Calculated properties

With GGA-PBEsol, we obtain for a (001) film of Ba2SnO4 (about 13 Å thick, with Pb for the outermost Ba) an E$_{vac}$ − E$_{VBM}$ of 4.80 eV. Calculations on the point defect Sb$_{\mathrm{Ge}}$ in orthorhombic Li$_{4}$GeO$_{4}$ (Cmcm) (substituted fraction x = 1/4) with GGA-PBE yield a total magnetic moment per cell of 1 μB and a highest spin moment of any atom of 0.160 μB. With r²SCAN, we obtain for orthorhombic Hf$_{2}$ZrAl (Pmm2) an average DOS within approximately ±0.4 eV of the Fermi level of 0.835 states/eV per atom. Calculations on a film, in (0001) orientation, of CoNi$_{2}$ (thickness ≈ 12 Å, indexed as {111} in the underlying cubic cell, Pt substituted for the outermost Ni) with LDA yield a net magnetization of 0.87 μB per atom. With MACE-MPA-0+D3(BJ) (machine-learned potential), we obtain for monoclinic ordered W$_{0.8}$Mo$_{0.2}$S$_{2}$ (Cm) a bulk modulus B of 62 GPa. With PET-MAD-S 1.6 (machine-learned potential), we obtain for a neutral F interstitial in Ga4AlPSb4 (Cm) (30-atom cell, from the pure elements) a formation energy of -3.06 eV. With PET-OMAD-S+D3(BJ) (machine-learned potential), we obtain for a sheet of AlOCl (Pmmn) (3 layers) a cleaving energy of 0.31 J/m². With GGA-PBEsol, we obtain for tetragonal FeCo$_{2}$Ni(100) surface (I$\bar{4}$m2) (7.0 Å thick film) a mean nearest-neighbour distance of 2.401 angstrom, a slab thickness d between the centres of the outermost atoms of 5.191 angstrom and a minimum nearest-neighbour distance of 2.388 angstrom. Calculations on rhombohedral Ga$_{2}$Al$_{3}$As$_{4}$Sb (R3m) with PET-MAD-S 1.6 (machine-learned potential) yield an average volume per atom of 24.0 Å³/atom. With r²SCAN, we obtain for rhombohedral RuPdSi$_{4}$(11$\bar{2}$0) surface (R$\bar{3}$m) (4.0 Å thick film) an electron work function of 4.73 eV. With GGA-PBE, we obtain for a neutral Va(W) center in WVS2Se2 (P3m1, trigonal) (24-atom supercell) an average DOS within approximately ±0.4 eV of the Fermi level of 0.521 states/eV per atom, a spin polarization ratio near the Fermi energy of -10.32 %, a total magnetic moment per cell of 3.005 μB and a highest spin moment of any atom of 0.940 μB. With GGA-PBEsol, we obtain for monoclinic Zn$_{3}$CdS$_{3}$Se (Cm) an average volume per atom of 21.3 Å³/atom. Calculations on the (001) surface of SrZnO2 (Pnma) (16.9 Å film) with GGA-PBEsol yield an E$_{vac}$ − E$_{VBM}$ of 5.34 eV. Calculations on ZrTiVN3 (P3m1) with GGA-PBE yield a lattice constant a of 3.072 angstrom and a length of lattice vector c of 7.440 angstrom. Calculations on the (010) surface of Na2ZnHfO4 (C2/m) (7.8 Å film) with HSE06@PBE yield an electron affinity (EA) of 2.21 eV. Calculations on a (110) film of LiRuGa2 (about 11 Å thick, with In for the outermost Ga) with GGA-PBEsol yield a calculated energy band gap of 0.00 eV.